Simulation summary

SrNi5 [Pnma], (101) surface by r2SCAN meta-GGA => work function 3.05 eV
MgFe2Ni3Sb3 [Imm2] by r2SCAN meta-GGA (remark: the magnetic order is undecided) => net moment 0.95 μB/atom